| compound | space group | system | functional | result | observed |
|---|---|---|---|---|---|
| La2NiOsO6 | P2_1/c | - | r2SCAN meta-GGA | formation energy per atom -2.46 eV/atom | - |
| LuBi3O6 | R-3 | - | HSE06 hybrid DFT | theoretical E_gap 3.69 eV | - |
| Y2NiGe6 | Amm2 | - | r2SCAN meta-GGA | formation energy per atom -0.54 eV/atom | - |
| Ba4GaI3 | P2/c | - | r²SCAN+rVV10 | formation energy per atom -1.34 eV/atom | - |
| defect chalcopyrite ZnGa2Te4 | I-4 | - | HSE06 hybrid DFT | lattice thermal conductivity (LTC) along the highest-LTC direction, HSE06-BTE, 300 K 6.01 W/(m K); increase in lattice thermal conductivity on isotopic purification at 300 K (HSE06) 2.31 % | - |
| SrLa2Mg3Sb2O12 | P1 | - | r²SCANh | static dielectric constant κ 20.2 | - |
| stannite-type Cu2FeGeSe4 | - | - | r2SCAN meta-GGA | ρ_calc 5.48 g/cm^3; energy relative to competing phases 13 meV/atom; cohesion energy 3.63 eV/atom | density = 5.47 g/cm³ (tetragonal, calculated from X-ray cell) |
| Rb2GeSe3 | C2/m | - | r²SCAN+rVV10 | formation energy per atom -1.03 eV/atom | - |
| Ni3Te4 | C2/m | - | r2SCAN meta-GGA | shear modulus μ 35 GPa; Young modulus 92 GPa | - |
| Mg2SnGeN4 (010) surface | Pc | - | r2SCAN meta-GGA | surface energy σ 1.77 J/m^2 | - |
| Lu3AlO6 | R-3 | - | G0W0@r²SCAN (with r²SCAN's spin-orbit coupling added) | theoretical minimum direct band gap (G0W0+SOC) 6.79 eV; smallest vertical gap minus band gap by single-shot GW including spin-orbit effects 0.11 eV | - |
| Mg2HgSe3 | Cc | - | r²SCAN+rVV10 | κ-weighted median phonon MFP (r2SCAN, BTE, 300 K) 37.5 nm; average LTC at 300 K excluding isotope scattering, from r2SCAN Boltzmann transport calculations 1.28 W/(m K); Γ_4ph/Γ_total of heat-carrying phonons at 300 K (r2SCAN, BTE) 27.0 % | - |
| GdScO3 | Pnma | - | r²SCAN+rVV10 | formation energy per atom -3.87 eV/atom | - |
| Zr3Ti2Ga3 | P6_3/mcm | - | r2SCAN meta-GGA | formation energy per atom -0.59 eV/atom | - |
| BaAg4Te3 | P4/mmm | - | r²SCAN+rVV10 | atomic volume 27.1 Å3/atom | - |
| Cs2SnO2 | P-1 | - | r²SCAN+rVV10 | atomic volume 27.3 Å3/atom | - |
| Sr4PtCu3 | Pmm2 | - | r²SCAN, from the optical spectrum | ω_p,intra 3.56 eV | - |
| Sr3RuO6 | P21/c | - | r2SCAN meta-GGA | 1/α at 30.4 nm (TDDFT) 17.6 nm; 1/α at 58.4 nm (TDDFT) 10.1 nm; TDDFT reflectance at 30.4 nm 1.79 %; TDDFT reflectance at 58.4 nm 5.1 % | - |
| BaBS3 (010) surface | P2_1/c | - | r2SCAN meta-GGA | ionization energy 6.00 eV | - |
| CaLaSn2 | Amm2 | - | Ziman's formula (on r²SCAN's electron-phonon coupling, with PBEsol's spin-orbit correction) | phonon-limited TCR at 300 K (r2SCAN, including any SOC correction) 0.348 % per K | - |
| TiGe2O6 | P4_2/mnm | - | r²SCAN+U+rVV10 | compression modulus 252 GPa | - |
| Ge2Te3 | C2 | - | r²SCAN+D4 | compression modulus 15 GPa | - |
| CsAgTe2 (001) surface | C2/m | - | r²SCAN+rVV10 | surface energy σ 0.18 J/m^2 | - |
| V3SCl7 | P3m1 | temperature: 300 | Boltzmann equation in the hybrid HSE06+D3 | phonon ⟨Γ/ω⟩ at 300 K (HSE06, BTE) 1.45 %; proportion of lattice thermal conductivity due to interband phonon tunnelling at 300 K (Boltzmann transport, HSE06) 4.56 % | - |
| Ni2Pd | Immm | - | DFT (PBEsol) | average phonon-limited current spin polarization 79 %; max. current spin polarization P_max over all directions (e–ph scattering only) 81 %; magnitude of the mean phonon-limited current spin polarization 79 %; lowest principal resistivity ρ_min at 300 K (phonon scattering only) 2.26 μΩ cm | - |
| V3Si2O8 | P21/c | - | r²SCAN+U+rVV10 | largest atomic magnetic moment 2.14 μ_B; magnetisation μ_0M 0.00 T; lowest energy among non-FM spin configurations, referenced to FM -3 meV per magnetic atom | - |
| Y2InSn3 | Cmmm | - | optB86b-vdW | formation energy per atom -0.63 eV/atom | - |
| Ni2Zn2Ge | P-3m1 | - | r2SCAN meta-GGA | shear modulus μ 61 GPa; Young modulus 161 GPa | - |
| Co3Ge2Si | P1 | - | r2SCAN meta-GGA | theoretical E_gap 0.00 eV | - |
| Y2TeSe2 | Immm | temperature: 600, carriers: holes, doping: 19 | AMSET, without screening, in r²SCAN with spin-orbit coupling | AMSET-calculated hole mobility μ_h at 600 K 9 cm²/Vs; p-type Seebeck coefficient S (10¹⁹ cm⁻³, 600 K, AMSET) 386 uV/K; maximum p-type power factor at 600 K from AMSET 5.3 μW/(cm K²) | - |
| Bi3ScSe6 | P21/m | - | strained cells' stresses (r²SCAN+rVV10) | AMSET input longitudinal modulus 55 GPa | - |
| CuCrTeO6 | P4_2nm | temperature: 300 | HSE06 hybrid DFT | four-phonon scattering fraction for heat-carrying phonons at 300 K (BTE, HSE06) 4.9 %; mean free path above which phonons carry half of the heat at 300 K (Boltzmann transport, HSE06) 88.5 nm | - |